* Ho2O2Te [P-3m1, trigonal]: DFT (PBE) (remark: doubtful) density of states within about 0.2 eV of the Fermi level 5.979 states/eV per atom, spin polarisation near the Fermi level -97.87 %
* WAsI [P-6m2], at 2 GPa: DFT (PBE) density of states within about 0.2 eV of the Fermi level 0.724 states/eV per atom
* CuGeSb2S5 [P3m1, trigonal]: rev-vdW-DF2 density of states within about 0.2 eV of the Fermi level 0.467 states/eV per atom
* ordered ZrTa0.5Nb0.5Si2 [P2/m, monoclinic], (100) biaxial strain, ε = -1%: r2SCAN meta-GGA density of states within about 0.2 eV of the Fermi level 0.547 states/eV per atom, energy relative to the unstrained cell 1.650 meV/atom, mean in-plane stress, positive in tension -1.502 GPa